DFT results

Q: What does DFT-r2SCAN give for tetragonal TiRh5Al4 (P4/mmm, no. 123)?
A: The real part of the dielectric constant at a wavelength of 633 nm is 2.0 and the imaginary part of the dielectric function at 633 nm is 17.

Q: What does DFT-r2SCAN give for Li2Rh (P6/mmm)?
A: The real part of the dielectric constant at a wavelength of 633 nm is -1.5 and the imaginary part of the dielectric function at 633 nm is 25.

Q: What does DFT-r2SCAN give for monoclinic PdPt3Si4 (Pm, no. 6)?
A: The real part of the dielectric constant at a wavelength of 633 nm is 7.8 and the imaginary part of the dielectric function at 633 nm is 14.

Task: estimate the DFT-r2SCAN result for tetragonal Ni9CuGe2 (P4/mmm, no. 123).
Answer: real part of the dielectric constant at a wavelength of 633 nm -12 and imaginary part of the dielectric function at 633 nm 24

Q: What does DFT-r2SCAN give for Ni21SnB20 (Pm-3m)?
A: The real part of the dielectric constant at a wavelength of 633 nm is -4.5 and the imaginary part of the dielectric function at 633 nm is 13.

Task: estimate the r2SCAN+rVV10 result for Cu2GeSiTe4 (Fmm2).
Answer: real part of the dielectric constant at a wavelength of 633 nm 10 and imaginary part of the dielectric function at 633 nm 7.1

Q: What does DFT-r2SCAN give for AgMgSe2 (P4/mmm)?
A: The real part of the dielectric constant at a wavelength of 633 nm is -1.3 and the imaginary part of the dielectric function at 633 nm is 5.1.

Q: What does DFT-r2SCAN give for monoclinic Ca8Au2In (C2/m, no. 12)?
A: The real part of the dielectric constant at a wavelength of 633 nm is -8.0 and the imaginary part of the dielectric function at 633 nm is 9.9.